First-principles data

## MnTaNbO6 in P2_12_12
r²SCAN+U results
conduction-band effective mass along c: 11 m_0
me* along a: 12 m_0
electron effective mass me* along the b direction: 13 m_0